First-principles data

Calculations on substitutional bismuth on the tin site (site 1 of 2) in MgGeSn2O6 (No. 146) (1 in 8) with DFT-PBEsol yield a total magnetization of the cell of 0.999 μ_B and a largest local magnetic moment (spin contribution) of 0.099 μ_B.

Calculations on substitutional selenium on the bromine site in zinc-blende lithium bromide (1 in 27) with r²SCAN+rVV10 yield a total magnetization of the cell of 1 μ_B and a largest local magnetic moment (spin contribution) of 0.560 μ_B.

Calculations on Cd substituting for Ge in Zr3GeO8 (I-42m) (1 in 4) with r²SCAN+rVV10 yield a total magnetization of the cell of 2 μ_B and a largest local magnetic moment (spin contribution) of 0.261 μ_B.

Calculations on substitutional cadmium on the thallium site in HfCuTlSe3 (No. 63) (25% Cd) with PBEsol+SOC (remark: doubtful) yield a total magnetization of the cell of 0.454 μ_B, a largest local magnetic moment (spin contribution) of 0.077 μ_B and a maximum absolute local orbital moment of 0.002 μ_B.

Calculations on a neutral oxygen monovacancy (site 2 of 2) in 4H-CrBaO3 (No. 194) (40-atom cell) with DFT-HSE06 (remark: not the ground state) yield a total magnetization of the cell of 18 μ_B and a largest local magnetic moment (spin contribution) of 2.388 μ_B.

With DFT-HSE06, we obtain for a neutral silicon monovacancy (site 3 of 6) in ordered Sn0.125Ge0.125Si0.75 (No. 25) (32-atom cell) (remark: doubtful) a total magnetization of the cell of 0.250 μ_B and a largest local magnetic moment (spin contribution) of 0.035 μ_B.

Calculations on a neutral antimony monovacancy (site 3 of 3) in Al5Ga2As4Sb3 (No. 160) (42-atom cell) with DFT-r2SCAN (remark: doubtful: the moment doesn't fit the electron count, so bands are partly filled on this k-mesh) yield a total magnetization of the cell of 0.556 μ_B and a largest local magnetic moment (spin contribution) of 0.048 μ_B.

Calculations on substitutional antimony on the sulfur site (site 1 of 3) in gamma-lithium tetrathiophosphate (1 in 16) with PBEsol+D3(BJ) yield a total magnetization of the cell of 1 μ_B and a largest local magnetic moment (spin contribution) of 0.287 μ_B.

With DFT-PBEsol, we obtain for Ga substituting for Si in Cs2SiF6 (Fm-3m) (1 in 4) a total magnetization of the cell of 0.999 μ_B and a largest local magnetic moment (spin contribution) of 0.091 μ_B.

Calculations on substitutional hydrogen on the oxygen site in cubic barium zirconium oxide (1 in 24) with OFR2 (remark: doubtful) yield a total magnetization of the cell of 0.244 μ_B and a largest local magnetic moment (spin contribution) of 0.042 μ_B.

Calculations on neutral antisite sulfur on the lead sublattice (site 4 of 4) in SnPb7S8 (No. 123) (32-atom cell) with r²SCAN+rVV10 (remark: doubtful: the moment doesn't fit the electron count, so bands are partly filled on this k-mesh) yield a total magnetization of the cell of 2.518 μ_B and a largest local magnetic moment (spin contribution) of 1.489 μ_B.

Calculations on substitutional tantalum on the indium site in β-indium(II) selenide (1 in 16) with r²SCAN+rVV10 yield a total magnetization of the cell of 2 μ_B and a largest local magnetic moment (spin contribution) of 1.061 μ_B.

Calculations on substitutional scandium on the strontium site in cubic perovskite strontium metasilicate (1 in 8) with TASK yield a total magnetization of the cell of 0.910 μ_B and a largest local magnetic moment (spin contribution) of 0.800 μ_B.

With DFT-PBEsol, we obtain for Te substituting for I (3-fold site) in Cs2Li3I5 (C2/m) (10% Te) a total magnetization of the cell of 1 μ_B and a largest local magnetic moment (spin contribution) of 0.427 μ_B.

With DFT-r2SCAN, we obtain for a neutral indium monovacancy in InPO4 (indium orthophosphate) (No. 141) (36-atom cell) a total magnetization of the cell of 3 μ_B and a largest local magnetic moment (spin contribution) of 0.396 μ_B.

With revTPSS, we obtain for substitutional germanium on the boron site in AlBN2 (No. 156) (1 in 9) a total magnetization of the cell of 1 μ_B and a largest local magnetic moment (spin contribution) of 0.186 μ_B.

With DFT-PBEsol, we obtain for substitutional zinc on the aluminum site (site 4 of 4) in Al4Ga3InN8 (No. 156) (1 in 12) (remark: doubtful) a total magnetization of the cell of 0.276 μ_B and a largest local magnetic moment (spin contribution) of 0.034 μ_B.

Calculations on a neutral hydrogen interstitial in Ag2Ba2SeTeF2 (No. 99) (32-atom cell) with DFT-r2SCAN yield a total magnetization of the cell of 1 μ_B and a largest local magnetic moment (spin contribution) of 0.350 μ_B.

With mBEEF, we obtain for a neutral selenium monovacancy (site 3 of 4) in CrW2Se4Te2 (No. 156) (36-atom cell) (remark: doubtful: the moment doesn't fit the electron count, so bands are partly filled on this k-mesh) a total magnetization of the cell of 10.74 μ_B and a largest local magnetic moment (spin contribution) of 3.112 μ_B.

Calculations on substitutional nitrogen on the oxygen site (next to 3 Ge) in TiGeO4 (No. 47) (6.25% N) with r²SCAN+D3(BJ) yield a total magnetization of the cell of 1 μ_B and a largest local magnetic moment (spin contribution) of 0.743 μ_B.

With DFT-PBEsol, we obtain for substitutional mercury on the copper site in elpasolite CuNaK2F6 (1 in 4) a total magnetization of the cell of 7 μ_B and a largest local magnetic moment (spin contribution) of 1.118 μ_B.

Calculations on substitutional bismuth on the zinc site in wurtzite zinc monosulfide (1 in 18) with DFT-r2SCAN yield a total magnetization of the cell of 1 μ_B and a largest local magnetic moment (spin contribution) of 0.272 μ_B.

Calculations on a neutral W vacancy (site 3 of 3) in VW3Se8 (Pmm2) (24-atom cell) with N12-SX (remark: doubtful) yield a total magnetization of the cell of 2.647 μ_B.

With DFT-r2SCAN, we obtain for substitutional molybdenum on the silicon site in spinel dimagnesium silicate (1 in 8) a total magnetization of the cell of 2 μ_B.

Calculations on substitutional germanium on the bismuth site in BiLaRb2Se4 (No. 10) (1 in 4) with DFT (LDA) (remark: doubtful: the moment doesn't fit the electron count, so bands are partly filled on this k-mesh) yield a total magnetization of the cell of 0.556 μ_B and a largest local magnetic moment (spin contribution) of 0.075 μ_B.

Calculations on substitutional scandium on the tantalum site in MoNb2TaS8 (No. 187) (1 in 4) with MS-PBEl (remark: doubtful) yield a total magnetization of the cell of 6.913 μ_B.

With DFT-r2SCAN, we obtain for substitutional rubidium on the barium site in FeLaBa2O6 (No. 225) (1 in 8) (remark: not the ground state) a total magnetization of the cell of 13 μ_B and a largest local magnetic moment (spin contribution) of 2.524 μ_B.

With LDA+U, we obtain for neutral antisite scandium on the zinc sublattice in CrZnScO4 (No. 74) (28-atom cell) (remark: doubtful) a total magnetization of the cell of 0.007 μ_B and a largest local magnetic moment (spin contribution) of 3.120 μ_B.

With DFT-r2SCAN, we obtain for Ag substituting for Li in LiLa2FeO6 (R-3) (1 in 4) (remark: not the ground state) a total magnetization of the cell of 12 μ_B and a largest local magnetic moment (spin contribution) of 2.509 μ_B.

Calculations on substitutional cadmium on the antimony site in AmSb (americium monoantimonide) (No. 166) (1 in 14) with DFT-r2SCAN yield a total magnetization of the cell of 0.000 μ_B and a largest local magnetic moment (spin contribution) of 6.566 μ_B.

With BLYP, we obtain for substitutional rhenium on the silicon site (site 1 of 2) in α-trisilicon tetranitride (No. 159) (1 in 12) a total magnetization of the cell of 1 μ_B and a largest local magnetic moment (spin contribution) of 0.370 μ_B.

With MS1, we obtain for substitutional silicon on the nitrogen site (site 3 of 3) in TaLaCa2N4 (No. 31) (1 in 16) a total magnetization of the cell of 1 μ_B and a largest local magnetic moment (spin contribution) of 0.186 μ_B.